Computed values

Formula & Space group & Method & Calculated Eg (direct) [eV] \\
\hline
PbHf2SnSe2S4 & No. 14 & HSE06 & 1.51 \\
ordered GaAs0.25P0.75 & No. 215 & HSE06 & 1.94 \\